First-principles data

crystal  symmetry  system  theory  remark  heat of solution of calcium (references: bulk Ca and bulk Si) [eV]
Mo3Si  Pm-3n  Ca on Si's site  PBEsol on r²SCAN geometries  not checked against measurements  5.23